TASK run on O-vacancy center plus extra H in the near-interface region of the GeO2/Ge(001) structure, z = 0.4 Å into amorphous GeO2, with z = 0 at interface 1 (remark: one site in one model; one charge is only metastable; the passivant doesn't stay bonded at the defect; the same calculation in HSE06 missed its lab check) finished: E(+3/+2) − EV, with EV of Ge = -0.67 eV, E(+3/+1) − EV, with EV of Ge = -1.38 eV, E(+2/+1) − EV, with EV of Ge = -2.09 eV, E(+1/0) − EV, with EV of Ge = 1.06 eV